| formula | symmetry | system | theory | result |
|---|---|---|---|---|
| Al3ZnSc3Si2 | P-62m, no. 189 | (10-10) facet, 5.8 Å thick film | PBEsol | average DOS within approximately ±0.2 eV of the Fermi level 0.398 states/eV per atom |
| IrTiO4 | I4_1md, no. 109 | (110) facet, 6.9 Å thick film | HSE06 | average DOS within approximately ±0.2 eV of the Fermi level 0.255 states/eV per atom |
| T-NbYO4 | - | (001) facet, 5.4 Å thick film | PBEsol | surface energy per unit area 0.89 J/m² |
| FeCrSi | F-43m, no. 216 | (110) facet, 9.4 Å thick film | LDA | work function Φ 4.89 eV |